crystal	symmetry	system	functional	result
VTiGe	I4/mmm	-	HSE	softest optical mode frequency at q = 0 (negative if unstable) 138.5 1/cm
CaS$_3$	Aea2	-	vdW-DF3-opt2	softest optical mode frequency at q = 0 (negative if unstable) -49.55 1/cm
ZnHg$_3$STe$_3$	R3m	+2.4% (11$\bar{2}$0) biaxial strain, out-of-plane dimension fixed	SevenNet-0 (machine-learned potential)	softest optical mode frequency at q = 0 (negative if unstable) -26.90 1/cm
In5NP2As2	R3m	at 4 GPa	GGA-PBEsol	softest optical mode frequency at q = 0 (negative if unstable) 26.12 1/cm
Pd$_2$Rb$_3$KH$_4$	Amm2	-1.6% [010] uniaxial strain	GGA-PBEsol	softest optical mode frequency at q = 0 (negative if unstable) 36.09 1/cm
Sn$_8$Cu$_2$AgIn	I4/mmm	-	MACE-MPA-0 (machine-learned potential)	softest optical mode frequency at q = 0 (negative if unstable) 26.37 1/cm
Pd$_2$Si	Fm$\bar{3}$m	-	GGA-PBEsol	softest optical mode frequency at q = 0 (negative if unstable) 192.9 1/cm
RbInSe	Cmcm	-	HSE	softest optical mode frequency at q = 0 (negative if unstable) 43.91 1/cm
Rb3OI	Pm-3m	-	r²SCAN	softest optical mode frequency at q = 0 (negative if unstable) 42.23 1/cm
GaSr$_3$PO$_3$	P6$_3$/mmc	-	SevenNet-0 (machine-learned potential)	softest optical mode frequency at q = 0 (negative if unstable) -145.9 1/cm
Cu$_3$Na$_2$KP$_2$	R$\bar{3}$m	-	PET-OMAD-S (machine-learned potential)	softest optical mode frequency at q = 0 (negative if unstable) 101.2 1/cm
Al$_4$Ga$_3$InSr$_2$Ba$_2$	I4mm	[110], [001] shear strain component = +3%	r²SCAN	softest optical mode frequency at q = 0 (negative if unstable) 65.56 1/cm
NbLaBa$_2$O$_6$	R$\bar{3}$	-	GGA-PBEsol	softest optical mode frequency at q = 0 (negative if unstable) 31.37 1/cm; average ε$_∞$ 4.939; mean long-wavelength refractive index 2.222; Δn (n$_e$ − n$_o$) -0.029
CuMo$_2$Ti	F$\bar{4}$3m	-	MACE-MPA-0 (machine-learned potential)	softest optical mode frequency at q = 0 (negative if unstable) 168.3 1/cm
AgAu$_2$	Immm	-	BEEF-vdW	softest optical mode frequency at q = 0 (negative if unstable) 61.85 1/cm
Ta5Pd2	I4/mmm	+0.8% biaxial strain in the (001) plane	GGA-PBEsol	softest optical mode frequency at q = 0 (negative if unstable) 67.32 1/cm
SrAsH	P2$_1$/m	biaxial ε$_∥$ = -1.6%, (010) plane	HSE	softest optical mode frequency at q = 0 (negative if unstable) 63.86 1/cm
Mo$_6$V$_4$TiZr	C2/m	-	PET-OMat-S (machine-learned potential)	softest optical mode frequency at q = 0 (negative if unstable) 128.8 1/cm
MgPbSn₂Te₄	No. 10	+4.5% isotropic strain within the (001) plane	r²SCAN	softest optical mode frequency at q = 0 (negative if unstable) -58.58 1/cm
TiWSi$_2$	P2$_1$/m	-	PET-OMat-S (machine-learned potential)	softest optical mode frequency at q = 0 (negative if unstable) 114.7 1/cm
Al4S4TeSe	Cm	-1.5% biaxial strain in the (100) plane	rVV10	softest optical mode frequency at q = 0 (negative if unstable) 39.05 1/cm
CsBiS2	R3m	-	r²SCAN	softest optical mode frequency at q = 0 (negative if unstable) 36.13 1/cm; average ε$_∞$ 6.949; mean long-wavelength refractive index 2.636
Ga$_7$P$_3$AsSb$_3$	R3m	-	r²SCAN	softest optical mode frequency at q = 0 (negative if unstable) 32.35 1/cm; Tr(κ$_L$)/3 at room temperature 17.36 W m⁻¹ K⁻¹; lattice contribution to the thermal conductivity normal to the c axis at room temperature 20.43 W m⁻¹ K⁻¹; c-axis lattice thermal conductivity at room temperature 11.23 W m⁻¹ K⁻¹; κ$_l$,avg (300 K, no isotope scattering) 17.72 W m⁻¹ K⁻¹
ZnCuY$_2$As$_2$O$_2$	P$\bar{4}$m2	-	MACE-MPA-0 (machine-learned potential)	softest optical mode frequency at q = 0 (negative if unstable) 54.85 1/cm
MnTi$_3$Ta$_2$	R$\bar{3}$m	-	SevenNet-l3i5 (machine-learned potential)	softest optical mode frequency at q = 0 (negative if unstable) 94.54 1/cm
Co$_2$IrNb	P4/mmm	-	r²SCAN	softest optical mode frequency at q = 0 (negative if unstable) 151.5 1/cm; ab-plane electron-phonon resistivity at room temperature 11.39 uOhm cm; c-axis ρ$_e$-ph at room temperature 9.593 uOhm cm; dimensionless electron–phonon coupling λ$_{el}$-ph 0.214; electronic mean free path ℓ at room temperature 12.72 nm
ordered BeHg₀.₅Zn₀.₅Se₂	Cm	applied [100]–[010] shear of +1.8%	r²SCAN	softest optical mode frequency at q = 0 (negative if unstable) 28.55 1/cm; average ε$_∞$ 6.851; mean long-wavelength refractive index 2.618
Hf$_2$GeSiO$_8$	C2/m	-	SevenNet-0+D3(BJ) (machine-learned potential)	softest optical mode frequency at q = 0 (negative if unstable) 75.00 1/cm
Ge$_3$Si	Pmma	+3% (010) biaxial strain, out-of-plane dimension fixed	r²SCAN	softest optical mode frequency at q = 0 (negative if unstable) 75.28 1/cm
Al$_2$GaBN$_4$	I$\bar{4}$	-	PET-MAD-S 1.6 (machine-learned potential)	softest optical mode frequency at q = 0 (negative if unstable) 289.3 1/cm
Y3PBi2	P-3m1	-	r²SCAN	softest optical mode frequency at q = 0 (negative if unstable) 71.97 1/cm
Hg$_4$MgO$_5$	I4/m	at the lattice parameters of MgCd$_4$O$_5$	r²SCAN	softest optical mode frequency at q = 0 (negative if unstable) 67.71 1/cm